Calculated properties

Q: What does r²SCAN give for a sheet of Nb2CSSe?
A: The unit-cell parameter a is 3.308 angstrom and the thickness d from the bottommost to the topmost atom is 5.762 angstrom.

Q: What does PBEsol give for the (100) surface of Ta5Co (space group C2/m) (4.8 Å film)?
A: The theoretical E$_g$ is 0.00 eV.

Q: What does HISS give for an atomically thin sheet of ordered Sn$_{0.5}$Ge$_{0.5}$S$_{0.5}$Te$_{0.5}$ (space group Pm) (1 layer) (remark: doubtful)?
A: The electron affinity χ is 4.19 eV.

Task: estimate the r²SCAN result for ZrCd (space group P4/nmm).
Answer: unit-cell parameter a 3.113 angstrom, unit-cell edge length c 9.008 angstrom, crystal density 7.748 g/cc, average distance from each atom to its closest neighbor 3.088 angstrom and shortest interatomic distance d$_{min}$ 3.064 angstrom
Measurements on ZrCd (P4/nmm) find a = 3.124, c = 8.75 Å (B11).

Q: What does r²SCAN give for Mo$_8$P$_5$ (space group Pm)?
A: The unit-cell parameter a is 6.537 angstrom, the b lattice parameter is 3.202 angstrom and the unit-cell edge length c is 9.415 angstrom.

Task: estimate the HSE06 result for Ta5NbMo6 (space group Immm).
Answer: theoretical E$_g$ 0.00 eV

Q: What does r²SCAN give for ZrVMoGe$_2$ (space group Pmc2$_1$)?
A: The cell volume per atom is 16.2 Å^3/atom.

Task: estimate the PET-OMat-S (machine-learned potential) result for MnRh$_6$Cd$_4$In (space group Amm2).
Answer: bulk modulus 137 GPa